| crystal | system | method | remark | isotropic ⁷³Ge hyperfine coupling a [MHz] | axial ⁷³Ge hyperfine coupling b (A∥ = a + 2b) [MHz] |
|---|---|---|---|---|---|
| quartz-type germanium dioxide | F-F pair (F_{O}–F_{O}), charge +1, spin 1/2, about C1 symmetry, nucleus: Ge with 4 O at 1.73 to 1.74 Å, 3.39 Å from the atom with the most spin | DD-PBE0 on HSE06 geometries | this charge is never the stable one; the isotropic part lacks core polarization | -28.5 | -1.63 |